Computed values

compound, theory, remark, result
amorphous B2O3/K2O-doped SiO2 (12.9 mol% B2O3 and 9.8 mol% K2O), r2SCAN+rVV10, a learned potential made the glass, harmonic vibrational heat capacity per unit mass at 100 K 0.306 J g⁻¹ K⁻¹; harmonic vibrational heat capacity per unit mass at 150 K 0.447 J g⁻¹ K⁻¹; harmonic vibrational heat capacity per unit mass at 200 K 0.566 J g⁻¹ K⁻¹; harmonic vibrational heat capacity per unit mass at 250 K 0.667 J g⁻¹ K⁻¹; harmonic vibrational heat capacity per unit mass at 300 K 0.753 J g⁻¹ K⁻¹; harmonic vibrational heat capacity per unit mass at 400 K 0.887 J g⁻¹ K⁻¹
Ti64B30W6 amorphous alloy, DFT-r2SCAN, a learned potential made the glass, electrical resistivity at 300 K from the Kubo-Greenwood formula 208 uOhm cm